Calculated properties

r2SCAN with HSE06 band edges run on Au5Sn/c-BN(001) (remark: this method failed its lab check) finished: electron barrier = 3.97 eV, hole barrier = 1.81 eV
r2SCAN with HSE06 band edges run on Ti2Pd3/β-Ga2O3(001) (remark: this method failed its lab check) finished: electron barrier = 0.05 eV, hole barrier = 4.14 eV